When the stannite CuZn₂InS₄(1 0 0) surface (#121) (d_slab = 8.1 Å) is calculated with HISS, the electron affinity χ is 3.32 eV. When Tl4ZnHgSn2S8 (P2) is calculated with PET-OMat-S (machine-learned potential), the mean atomic volume is 29.0 A^3/atom. When the PtSi(1 0 0) surface (#140) (d_slab = 8.2 Å) is calculated with r2SCAN+SOC, the density of electronic states g(E) within roughly 0.2 eV on either side of the Fermi level is 0.371 states/eV per atom. When Hg₃Mg₆Se₄S₂Te₃ (#8) is calculated with PET-OMat-S (machine-learned potential), the mean atomic volume is 29.3 A^3/atom.